Simulation summary

Compound, Symmetry, Theory, B0 [GPa]
SrCaO4, C2, DFT (LDA), 98
BaAu2Al3, P6/mmm, DFT (PBEsol), 84